BaCu2Mg (space group P63/mmc)
functional: DFT-PBEsol
average DOS within approximately ±0.4 eV of the Fermi level: 0.512 states/eV per atom

BiCaIn2 (space group P4/mmm), neutral In vacancy, 32-atom supercell
functional: r2SCAN+D3(BJ)
average DOS within approximately ±0.4 eV of the Fermi level: 0.417 states/eV per atom

SnTi3 (space group Pm-3m), Li substituting for Sn, site fraction 1/8
functional: DFT-PBEsol
average DOS within approximately ±0.4 eV of the Fermi level: 1.400 states/eV per atom

CoGeZr (space group Cmc21)
functional: DFT-PBEsol
average DOS within approximately ±0.4 eV of the Fermi level: 0.884 states/eV per atom

Hf4Ti3N7 (space group R3m)
functional: r2SCAN+SOC
average DOS within approximately ±0.4 eV of the Fermi level: 0.353 states/eV per atom

PdTi5 (space group Cmmm), W substituting for Ti (site 2 of 3), site fraction 1/20
functional: SOGGA
average DOS within approximately ±0.4 eV of the Fermi level: 1.432 states/eV per atom

A15 W3Si (space group Pm-3n)
functional: r2SCAN+D3(BJ)
average DOS within approximately ±0.4 eV of the Fermi level: 0.406 states/eV per atom

Ba2O6ScSn (space group P4/mmm)
functional: vdW-DF3-opt1
average DOS within approximately ±0.4 eV of the Fermi level: 0.724 states/eV per atom